DFT results

Q: What does PBEsol on HSE06 geometries give for antisite C on the Si sublattice neighboring an O atom occupying a C lattice site in 4H-silicon carbide (4H polytype, charge +1, spin 1/2, on the hexagonal site of C and the quasi-cubic site of Si, about Cs symmetry, nucleus: Si with 4 C at 1.87 to 1.93 Å, 3.04 Å from the atom with the most spin, mean of 2 alike)?
A: The Voronoi atomic spin population ρ is 0.020 electrons.

Task: estimate the hybrid DFT (HSE06) result for an Al atom occupying a Hf lattice site neighboring a Ta atom occupying a Hf lattice site in monoclinic hafnium oxide (P21/c, no. 14) (charge +1, spin 1/2, about C1 symmetry, nucleus: Al with 6 O at 1.84 to 2.10 Å, part of the defect, 2.08 Å from the atom with the most spin) (remark: a lower, rearranged state exists).
Answer: Voronoi atomic spin population ρ -0.008 electrons, integrated s spin density inside the atomic PAW sphere -0.002 electrons, p-projected spin magnetization within the atom's PAW sphere -0.003 electrons and Nd↑ − Nd↓ in the atom's PAW sphere -0.002 electrons